Calculated properties

With optB86b-vdW, we obtain for TaVN$_{2}$ (space group No. 187) a formation energy from the elements of -1.24 eV atom⁻¹.
Calculations on WRuCuAl5 (space group P4/mmm) with r2SCAN yield a formation energy from the elements of -0.35 eV atom⁻¹.
With PBEsol, we obtain for ZrTaC2 (space group P4/nmm) a formation energy from the elements of -0.82 eV atom⁻¹.
With rSCAN, we obtain for defect chalcopyrite HgAl$_{2}$Se$_{4}$ (remark: doubtful: it includes the strain energy of another functional's geometry) a formation energy from the elements of -0.84 eV atom⁻¹.